* Y6BiO12 (space group R-3): PBEsol E_f -3.07 eV/atom
* Zn2BiSbO6 (space group R-3): TM (remark: doubtful: it includes the strain energy of another functional's geometry) E_f -1.48 eV/atom
* HfV2Ga4 (space group I4/mmm): SG4 E_f -0.44 eV/atom
* Cu3AsTe4 (space group I-42m): PET-OMat-S (machine-learned potential) E_f -0.05 eV/atom